Calculated properties

At the r2SCAN level, the Al_Zn defect (site 2 of 2) in CdZn₃O₄ [R3̄m] (x_Al = 16.7%) (remark: doubtful) shows a net spin moment of the cell of 0.120 μB and a largest spin moment on one atom of 0.038 μB.

At the r2SCAN level, the neutral V_K defect (site 1 of 2) in KTcCl₃ [Cc] (40-atom supercell) shows a net spin moment of the cell of 1 μB and a largest spin moment on one atom of 0.517 μB.

At the r²SCAN+rVV10 level, Si substituting for Al in MnAlF5 [Cmcm] (1 in 6) (remark: doubtful: the moment doesn't fit the electron count, so bands are partly filled on this k-mesh) shows a net spin moment of the cell of 29.11 μB and a largest spin moment on one atom of 4.254 μB.

According to HSE06, the neutral V_Se defect (next to 1 Mn and 2 Sn) in a sheet of MnSnSe₄ (36-atom supercell) (remark: doubtful) has a net spin moment of the cell of 18.02 μB.

At the MS2 level, the Nb_Cd defect in CdTe (x_Nb = 25%) shows a net spin moment of the cell of 2.93 μB and a largest spin moment on one atom of 1.712 μB.

According to r2SCAN, the N_O defect in CaCu₃Sn₄O₁₂ [Im3̄] (1 of 24 replaced) has a net spin moment of the cell of 5 μB and a largest spin moment on one atom of 0.680 μB.

According to r²SCAN-L, the neutral Fᵢ defect in rhombohedral ScF₃ [R3̄c] (32-atom supercell) has a net spin moment of the cell of 1 μB and a largest spin moment on one atom of 0.446 μB.

According to LAK, the Sb_Te defect (next to 2 Cd, 1 Mg and 1 Zn) in Mg₂CdZnTe₄ [Cm] (1 of 16 replaced) (remark: doubtful: the moment doesn't fit the electron count, so bands are partly filled on this k-mesh) has a net spin moment of the cell of 0.760 μB and a largest spin moment on one atom of 0.187 μB.

At the DD-RSH-CAM level, the neutral V_Cs defect in CsCdCl₂Br [P4/mmm] (40-atom supercell) (remark: doubtful) shows a net spin moment of the cell of 1 μB.

According to optB88-vdW+U, the Fe_Zn defect (site 1 of 3) in Hg₂Zn₃Se₅ [Cm] (1 of 9 replaced) (remark: doubtful: the moment doesn't fit the electron count, so bands are partly filled on this k-mesh) has a net spin moment of the cell of 4.222 μB and a largest spin moment on one atom of 3.544 μB.

At the r2SCAN level, the Mn_Fe defect in cubic BaFeO₃ [Pm3̄m] (1 of 7 replaced) shows a net spin moment of the cell of 27 μB.

According to r²SCAN+D3(BJ)-ATM, a neutral Y vacancy in La2YLuO6 [P21/c] (40-atom cell) has a net spin moment of the cell of 2.998 μB and a largest spin moment on one atom of 0.385 μB.

At the r²SCAN+rVV10 level, the Co_Cu defect in BaCu₂O₂ [I4₁/amd] (1 of 12 replaced) shows a net spin moment of the cell of 2 μB and a largest spin moment on one atom of 1.799 μB.

At the SCAN+rVV10 level, the neutral Liᵢ defect in Ba₂Lu₂O₅ [Ima2] (36-atom supercell) shows a net spin moment of the cell of 1 μB and a largest spin moment on one atom of 0.066 μB.

At the r2SCAN level, the Cd_Y defect in YAP (YAlO₃) (1 of 8 replaced) shows a net spin moment of the cell of 1 μB and a largest spin moment on one atom of 0.140 μB.

According to Hartree-Fock, the neutral V_P defect (site 3 of 3) in InAl₃P₃As [Pmm2] (64-atom supercell) has a net spin moment of the cell of 1 μB and a largest spin moment on one atom of 0.162 μB.